Computed values

a-InGaZnO$_{4}$, Zn atom (bonded to 3 O; 3.54 Å from the defect) at an O vacancy (charge 0; the missing O was bonded to 2 Ga and 1 Zn; nearest metals Ga at 1.3 Å, Zn at 1.9 Å, Ga at 2.5 Å, Ga at 3.1 Å and Zn at 3.4 Å) by LAK on r2SCAN geometries (remark: such values missed their lab check; a learned potential made the glass) => ⁶⁷Zn quadrupolar coupling constant C_Q 53.2 MHz
a-In$_{2}$O$_{3}$, In atom (with a share of the trapped electrons; neighbours O at 2.06, 2.07, 2.19 and 2.23 Å; nearest metal In at 2.99 Å; 3.21 Å from the defect) at interstitial H (charge -1; as a hydroxyl; nearest metals In at 2.6 Å, In at 2.7 Å, In at 2.7 Å, In at 3.2 Å and In at 3.2 Å) by LAK ΔSCF on r2SCAN geometries (remark: not checked against measurements; a learned potential made the glass; it may ionize in a larger cell; metals trap two of the electrons, and in HSE06 such forms are almost never as stable as charge +1; includes a lasting rearrangement of the glass; without the cell's charged background, about 0.2 eV higher per unit of positive charge) => In 3d XPS binding energy shift vs. the mean over In atoms in the defect-free film -0.64 eV
[Ni(C$_{2}$H$_{4}$NO$_{2}$)(OH)(H$_{2}$O)$_{3}$](aq), octahedral, triplet, ligand bound by 1 amine N and 1 carboxyl O; ligand, in any protonation state: glycinate by B3LYP-D4/C-PCM with no outer waters => max. harmonic vib. freq. 3831 1/cm
CH$_{3}$C(CH$_{2}$)(CH$_{3}$)NH$_{2}$(ads) → CH$_{3}$C(CH)(CH$_{3}$)NH$_{2}$(ads) + H(ads) on the Ir(111) surface by harmonic transition-state theory on r2SCAN+rVV10//rev-vdW-DF2 (remark: the same calculation in rev-vdW-DF2 missed its lab check on barriers) => log10 of the forward rate constant in s⁻¹ at 200 °C 10.6, log10 of the forward rate constant in s⁻¹ at 300 °C 11.0, log10 of the forward rate constant in s⁻¹ at 400 °C 11.3, log10 of the reverse reaction rate per site in s⁻¹ at unit coverages and 300 °C 7.2